Simulation summary

We ran r2SCAN on r2SCAN+rVV10 geometries on a surface Mo atom (bonded to H and 10 Mo; level with the adsorbate-free surface's top heavy atom; one of 6 alike) beside the adsorbed product of the step SiH2* → SiH* + H* (earlier: SiH4 dissociates at its bond to H, then the fragment gives H to the face) on adsorbate-free Mo (110) facet (surface coverage 0.89 nm⁻²) (remark: the product may have lower forms) and found that its Q_Bader of Mo (ground state) is 0.08 e, its atoms-in-molecules (AIM) charge on Mo with the core vacancy present and its charge counted is -0.36 e and its range of initial-state Mo 3d5/2 core-level shifts among like atoms (max − min) is 0.06 eV.